Calculated properties

- Ga₈P₅As₃ (space group #6): HSE06@PBE calculated direct gap Eg,dir 1.607 eV